Calculated properties

We ran HISS on Bi₂CuNi (P-3m1, #164) and found that its bulk elastic modulus is 86 GPa.